Computed values

We ran r²SCAN on BaPdP (P213) and found that its unit-cell parameter a is 6.600 Å.
When Rh4CuZn3 (I4/mmm) is calculated with r²SCAN, the unit-cell parameter a is 4.206 Å and the length of lattice vector c is 11.91 Å.